Calculated properties

## BiIO6 (R-3, No. 148)
r2SCAN+rVV10 results
crystal density: 7.29 g/cm³
atomisation energy per atom: 3.11 eV per atom

## BP with 40% BAs, doped with 10^16.8 cm⁻³ Ge, grown at 900 °C with anion share 0 and 10^−3 bar of hydrogen, annealed at 575 °C
r2SCAN results
remark: in holes, at the solubility limit
base-10 logarithm of the doping limit per cm³: 17.86

## Ru2P (Pnma, No. 62), (210) face
RPBE results
RPBE activation energy for H2O dissociation from the gas phase: 0.52 eV
RPBE activation energy for H2O* dissociation: 0.73 eV
RPBE energy of the H2O dissociation transition state relative to the gas-phase molecule and clean surface: 0.52 eV
RPBE molecular adsorption energy of H2O: -0.21 eV
RPBE energy of H2O fragments coadsorbed on neighboring sites: 0.20 eV

## PtPb3 (Cmcm, No. 63)
r²SCAN results
total magnetic moment per atom: 0.0 μB/atom